| compound | case | theory | remark | segregation energy from the film's middle (negative if favorable) [eV per Lu] |
|---|---|---|---|---|
| unsupported (0001) film of hexagonal (P-3m1) La₂O₃, 6 cation layers thick | 1 substitutional Lu on La sites per 53 Å² cell, cation layer 2, no adsorbates, 2×2 in-plane supercell, hkl relative to a 3.9 Å × 3.9 Å × 6.1 Å cell | PBEsol on r2SCAN+rVV10 geometries | the same calculation in r2SCAN+rVV10 missed its lab check | -0.233 |
| t-ZrO₂ (101) slab in vacuum (P42/nmc, 6 cation layers) | indices referred to a 3.6 × 3.6 × 5.2 Å cell, clean surfaces, 2 Lu substituting for Zr and 1 O vacancy per 45 Å² surface cell, dopants in the second cation layer from the surface | r2SCAN+rVV10 | this method missed its lab check; the doped film is only metastable with the dopants in the middle | -0.450 |
| freestanding (0001)-oriented film of wurtzite AlN (P63mc, 7 cation layers thick) | 2 × 2, OH⁻ and H⁺ adsorbed on the positive and negative faces respectively, 3 of each per cell, 1 Lu for Al per 33 Å² cell in the outermost cation layer on the positive side | PBEsol on r2SCAN+rVV10 geometries | the same calculation in r2SCAN+rVV10 missed its lab check; includes a lasting rearrangement of the host | -2.729 |